DFT results

## orthorhombic tantalum(V) nitride (Ta₃N₅) in Cmcm, orthorhombic, P atom occupying a N lattice site, on the 8f site with 4 Ta neighbours at a mean 2.12 Å
r2SCAN with HSE06 band edges results
remark: a further charge may be stable; a charge may not be stable
lowest stable defect charge state: 0.00 e